zinc-blende SiC (3C, F-43m) containing 7.6×10²⁰ Zn atoms/cm³ in place of 1.56% of the C atoms (periodic charge-neutral doping, pristine r2SCAN lattice constants, SOC not included) was studied in LAK on r²SCAN geometries (remark: not checked against measurements), where its computed band center of the majority-spin Zn p states within the gap relative to E_VBM equals 1.31 eV, its computed bottom of the majority-spin Zn p level in the gap above the valence band edge equals 0.98 eV, its computed top of the majority-spin-channel Zn p defect band in the gap, referenced to the VBM equals 1.56 eV, its filling fraction of the majority-spin Zn p impurity level within the gap equals 100 % and its Zn character of the majority-spin Zn p level in the band gap equals 29 %.